Simulation summary

crystal, space group, case, functional, remark, highest zone-center phonon [cm⁻¹]
MoPt, Pmma, "under biaxial strain of -2.4% in the (010) plane, other dimensions fixed", HSE06, without LO-TO splitting, 262
Be2SSe, I-42d, at 10 GPa, r2SCAN, without LO-TO splitting, 695
KLiZnTe2, I-4m2, -, PBEsol, without LO-TO splitting, 344
NaIF2, P6_3/mmc, -, r2SCAN, without LO-TO splitting, 470